First-principles data

## Mn4Ni3Pd in Im-3m, at 12 GPa
r2SCAN results
calculated VBM–CBM gap: 0.00 eV

## CdZnSnO4 in Imma, -4.5% uniaxial strain along [100]
LDA results
calculated VBM–CBM gap: 0.45 eV

## Sn3Ge5 in Pm
PBE results
calculated VBM–CBM gap: 0.00 eV

## tetragonal HfO₂, -1% uniaxial strain along [001]
PBE results
calculated VBM–CBM gap: 4.53 eV
experiment: unstrained HfO2 (monoclinic, P21/c): band gap 5.8 eV

## MgZnO2 in R3m
r2SCAN results
calculated VBM–CBM gap: 2.13 eV
experiment: Mg0.5Zn0.5O (alloy): band gap 4.5 eV (film, metastable solid solution)

## chalcopyrite InLiTe₂
PBE results
calculated VBM–CBM gap: 1.39 eV
experiment: band gap 1.46 eV (chalcopyrite)

## Ti3Nb2N5 in R-3m, at 3 GPa
LDA results
calculated VBM–CBM gap: 0.00 eV

## YAl4BN6 in P3m1
PBEsol results
calculated VBM–CBM gap: 2.05 eV

## MoWSSe3 in P3m1, +3% uniaxial strain along [0001]
LDA results
calculated VBM–CBM gap: 0.89 eV

## MgSiN₂ in P6̄m2
PW91 results
calculated VBM–CBM gap: 0.00 eV
experiment: MgSiN2 (Pna21): band gap 5.6 eV (X-ray emission and absorption)

## PtS in P4₂/mmc, +5.4% shear strain between [110] and [001]
GW (G0W0 from PBE) results
calculated VBM–CBM gap: 1.19 eV
experiment: PtS (tetragonal, B17, P42/mmc): band gap 0.64 eV (polycrystal, thermal gap, p-type)

## Li₉P₂N in R3̄m, +1.5% biaxial strain in the (10-10) plane
GLLB-SC results
calculated VBM–CBM gap: 2.62 eV

## AlBN₂ in P3m1, -1.6% biaxial strain in the (0001) plane
LDA results
calculated VBM–CBM gap: 3.78 eV

## dolomite-type SrB₂SnO₆ in R3̄, +2% biaxial strain in the (0001) plane
HSE06@PBE results
calculated VBM–CBM gap: 5.21 eV

## HfW2TaO8 in P2/m
BLYP results
calculated VBM–CBM gap: 0.00 eV

## TaVO₄ in P4̄m2, at 4.5 GPa
HSE06 results
remark: doubtful: the step to a band edge, which was taken from another method's bands, may not hold here
calculated VBM–CBM gap: 2.57 eV

## YGaAl2N4 in P-42m
PBEsol results
calculated VBM–CBM gap: 1.82 eV

## gamma-CuI, -2.25% biaxial strain in the (111) plane
GW (G0W0 from PBEsol) results
calculated VBM–CBM gap: 2.17 eV
experiment: unstrained CuI (F-43m): band gap 3.0 eV

## SnZnO2 in P4/nmm
HSE06@PBE results
calculated VBM–CBM gap: 1.89 eV

## WTiC₂ in Pmm2
PBEsol results
calculated VBM–CBM gap: 0.00 eV

## GaIn₂PSb₂ in P3m1
optB86b-vdW results
calculated VBM–CBM gap: 0.00 eV

## ordered InP₀.₂₅As₀.₇₅ in Pm
RPBE results
remark: doubtful: so small a gap may close between the k-points
calculated VBM–CBM gap: 0.05 eV

## Cd₂Au₃ in C2/m
PBEsol results
calculated VBM–CBM gap: 0.00 eV

## MgKCsSe₂ in P4̄m2
PBEsol+SOC results
calculated VBM–CBM gap: 1.42 eV